r2SCAN on HSE06 geometries gives a germanium substitutional on aluminum next to a vacant aluminum site in w-AlN (charge -1, spin 1/2, about Cs symmetry, nucleus: Al with 4 N at 1.87 to 1.93 Å, 1.87 Å from the atom with the most spin, mean of 2 alike) (remark: the isotropic part lacks core polarization) an isotropic ²⁷Al hyperfine coupling a of -27.7 MHz and an axial ²⁷Al hyperfine coupling b (A∥ = a + 2b) of 0.68 MHz.
HSE06 predicts that a silicon substitutional on aluminum next to a silicon substitutional on aluminum in theta-Al2O3 (charge +1, spin 1/2, on the Al site with 4 O at a mean 1.77 Å and the Al site with 4 O at a mean 1.77 Å, about Cs symmetry, nucleus: Al with 6 O at 1.86 to 2.00 Å, 3.31 Å from the atom with the most spin) (remark: this charge is never the stable one; the isotropic part lacks core polarization) has an isotropic ²⁷Al hyperfine coupling a of 72.4 MHz and an axial ²⁷Al hyperfine coupling b (A∥ = a + 2b) of 4.09 MHz.